Calculated properties

When the etch step *ZrBr + HBr(g) → *ZrBr-Br + H (on 1 O) (HBr splitting its H-Br bond; once the site has reacted with 1 HBr) on m-ZrO2(-111), clean surface (1.33 nm² cell) is calculated with ωB97M-V//r²SCAN+rVV10 (remark: not checked against measurements; other bonds change too; the product isn't quite the equation's), the reaction energy referenced to the separated reactants is -1.17 eV.
We ran r²SCAN+rVV10//rev-vdW-DF2 on CNH* dissociation to CN* + H* over the hexagonal MoSi2(10-11) surface with Si termination (remark: not checked against measurements; the surface itself rearranges) and found that its ΔE_rxn (species adsorbed separately) is -0.06 eV.